Computed values

Task: estimate the TASK on r²SCAN geometries result for the extrinsic-type stacking fault on the (111) plane of cubic GaN [F-43m, No. 216] (periodic images 49 Å apart) (remark: not checked against measurements; a shift away from the gap comes only from the repetition).
Answer: calculated band gap reduction 0.024 eV, valence band maximum relative to that of the perfect crystal 0.037 eV and conduction band offset relative to the perfect crystal (positive upward) 0.012 eV

Task: estimate the r²SCAN + defect scattering theory result for interstitial silicon (Si_i) in orthorhombic ZrSi [Cmcm, No. 63] (remark: not checked against measurements; may not be converged with the cell's size).
Answer: Tr(Δρ_0)/(3c) (c → 0) 29.2 μΩ cm per at.%, residual resistivity increase per at.% of defects along [100], dilute limit 33.1 μΩ cm per at.%, specific residual resistivity along the b axis (dilute limit) 22.5 μΩ cm per at.% and residual resistivity increase per at.% of defects along [001], dilute limit 32.1 μΩ cm per at.%

Q: What does LDA on r²SCAN+rVV10 geometries give for an unsupported (10-10) nanosheet of 4 cation layers taken from the wurtzite polymorph of AlN (P6_3mc) (uncovered surfaces) (remark: not checked against measurements)?
A: The surface energy (mean of both faces) is 2.46 J/m², the energy referenced to the bulk hexagonal wurtzite (P63mc) crystal is 591.9 meV per cation and the abs(E_vac(top face) − E_vac(bottom face)) is 0.01 eV.

Q: What does optB88-vdW//rev-vdW-DF2 give for the reaction RuO(CH2CHCH2)* → RuO* + CH2CHCH2* on Ru(0001) (remark: this method puts whole depositions too far uphill)?
A: The ΔE of reaction with adsorbates at infinite separation is 0.22 eV.

Q: What does ωB97X-D3(BJ) give for the reaction of TaI5 with HCOOH to form Ta(HCOO)I4 and HI in the gas phase?
A: The interatomic distance R(Ta-O) of the newly created bond in the first product is 2.18 angstrom, the Mayer bond order of the new Ta-O bond in the first product is 1.14, the Ta Hirshfeld charge (first product) is 0.45 e, the interatomic distance R(H-I) of the newly created bond in the second product is 1.61 angstrom and the BO_Mayer(H–I) of the new bond in product 2 is 0.99.

Q: What does HSE06 (relaxed in HSE06) give for interstitial Cl in amorphous In-Zn oxide (In:Zn = 1:2) (at a site where it rests at charge -1 as a chloride ion, with Cl bonded to In at 2.64 Å, Zn at 2.82 Å, In at 2.89 Å, Fermi level at the conduction band minimum, against ½Cl2) (remark: a learned potential made the glass; not checked against measurements; one site in one model)?
A: The formation energy in charge state -1 is -0.69 eV.

Q: What does HISS give for an O vacancy binding two H atoms in amorphous In-Zn-O (In:Zn = 1:3) (average over sites) (remark: a learned potential made the glass; not checked against measurements)?
A: The energy change per H on filling the vacancy from H2 gas (negative if energy is released), charge state 0 when empty and 0 when filled, E_F = E_C is 0.06 eV and the energy change per H on filling the vacancy from H2 gas (negative if energy is released), charge state +2 when empty and 0 when filled, E_F = E_C is 0.08 eV.

Task: estimate the BEEF-vdW on rescaled rev-vdW-DF2 geometries result for a single Br impurity on a subsurface Co site 1.9 Å deep in ferromagnetic Co(0001) (remark: the same calculation in rev-vdW-DF2 missed its lab check on pure metals).
Answer: substitutional defect formation energy E_f (Br source: gaseous HBr − ½ H2, Co sink: ferromagnetic solid Co) 3.60 eV and E_seg (vs. equivalent site 4.0 Å deep, negative when this site is preferred) 0.25 eV